[rev-vdW-DF2] reaction Ru(C2H5)Cp(CO)2* → RuCp(CO)2* + C2H5* on Ru(10-15) precovered with 8.9 CO per nm², 1.69 nm² surface supercell (remark: this method missed its lab check on clean surfaces' barriers; the barrier may be far too high, as the path may not begin at the reactant's lowest pose; it binds differently on the clean surface): energy of the transition state less that on the clean surface, both relative to the gas = 1.07 eV
[RPBE//rev-vdW-DF2] surface reaction CH₃CH₂OH* → CH₃CH₂O* + H* on the (111) face of rhodium at an initial methylcyclopentadienyl (MeCp) coverage of 1.9 nm⁻², 1.57 nm² surface supercell (remark: it binds differently on the clean surface; the clean surface's cell may differ in width): energy of the transition state less that on the clean surface, both relative to the gas = 0.00 eV
[rev-vdW-DF2] reaction SiH₄* → SiH₃* + H* on Si-terminated tetragonal WSi₂(112) precovered with 4.0 N(CH₃)₂ per nm², 1.24 nm² surface supercell (remark: this method missed its lab check on clean surfaces' barriers; it binds differently on the clean surface): energy of the transition state less that on the clean surface, both relative to the gas = 0.28 eV
[rev-vdW-DF2] the reaction Ir(acac)3* → Ir(acac)2* + acac* on Ir(111) precovered with 3.7 CH3 per nm², 1.61 nm² cell, acac: acetylacetonate (remark: this method missed its lab check on clean surfaces' barriers; the clean surface was searched harder than the layer; DFT didn't follow the whole path; the clean surface's value is doubtful): energy of the transition state less that on the clean surface, both relative to the gas = 0.76 eV
[RPBE//rev-vdW-DF2] reaction Ti(N(CH3)2)2Cl2* → Ti(N(CH3)2)Cl2* + N(CH3)2* on Si-terminated C54-TiSi2(111) precovered with 3.7 N(CH3)2 per nm², 1.36 nm² surface supercell (remark: the barrier may be too high, as the path starts above the reactants' lowest state; the layer rearranges into a higher form than its reference, and a lower one may exist; it binds differently on the clean surface): energy of the transition state less that on the clean surface, both relative to the gas = 4.64 eV
[optB88-vdW//rev-vdW-DF2] the reaction MoOCl4* + Si* → MoOCl3* + SiCl* on Mo(321) precovered with 5.4 Si per nm², 1.11 nm² cell (remark: the same calculation in rev-vdW-DF2 missed its lab check on clean surfaces' barriers; only an estimate, as no saddle converged; the clean surface's value is doubtful; the top lies below the separated reactants or products): energy of the transition state less that on the clean surface, both relative to the gas = 3.17 eV
[r2SCAN+rVV10//rev-vdW-DF2] the reaction SiH4* → SiH3* + H* on Si-terminated NbSi2(10-12) precovered with 16.9 Nb per nm², 1.53 nm² cell (remark: the same calculation in rev-vdW-DF2 missed its lab check on clean surfaces' barriers; the surface itself rearranges; counts from the reactant's rearranged layer; the layer is metastable; the clean surface's value is doubtful): energy of the transition state less that on the clean surface, both relative to the gas = -1.67 eV
[r2SCAN+rVV10//rev-vdW-DF2] reaction Ni(dmap)2* → Ni(CH3N(CH3)CHCH(CH3)O)(dmap)* + H* on Ni/Si-terminated NiSi(111) precovered with 7.8 Ni per nm², 1.54 nm² cell, dmap: 1-dimethylamino-2-propoxide (remark: the same calculation in rev-vdW-DF2 missed its lab check on clean surfaces' barriers; the clean surface was searched harder than the layer; it binds differently on the clean surface): energy of the transition state less that on the clean surface, both relative to the gas = 0.65 eV
[rev-vdW-DF2] adsorbed SiH₂Cl₂ → adsorbed SiH₂Cl + adsorbed Cl on Co/Si-terminated CoSi(100) bearing 0.6 iPr-dad ligands per nm², 1.56 nm² cell, iPr-dad: 1,4-diisopropyl-1,4-diazabutadiene (remark: this method missed its lab check on clean surfaces' barriers; the barrier may be far too high, as the path may not begin at the reactant's lowest pose; the clean surface's value is doubtful; the clean surface's cell may differ in width): energy of the transition state less that on the clean surface, both relative to the gas = -0.20 eV
[r2SCAN+rVV10//rev-vdW-DF2] SiH₃CH₃(ads) → CH₃(ads) + SiH₃(ads) on Mo₃Si(110) (Si termination, Si precoverage 8.9 nm⁻²), 1.35 nm² surface supercell (remark: the same calculation in rev-vdW-DF2 missed its lab check on clean surfaces' barriers; the surface itself rearranges; it binds differently on the clean surface): energy of the transition state less that on the clean surface, both relative to the gas = 1.58 eV
[RPBE//rev-vdW-DF2] reaction SiH₃N(CH₃)₂* → SiH₂N(CH₃)₂* + H* on Si-terminated CoSi₂(111) precovered with 1.3 iPr-amd per nm², 1.49 nm² cell, iPr-amd: N,N'-diisopropylacetamidinate (remark: the clean surface was searched harder than the layer; the clean surface's cell may differ in width; the clean surface's value is doubtful): energy of the transition state less that on the clean surface, both relative to the gas = 1.67 eV